Simulation summary

cesium thallium bismuth sulfide CsTlBi2S4 (R-3m) by HSE06 hybrid DFT -> theoretical band gap 1.22 eV
TlBr3 (R-3m) by r2SCAN+rVV10 (remark: without LO-TO splitting) -> top optical phonon 168 cm⁻¹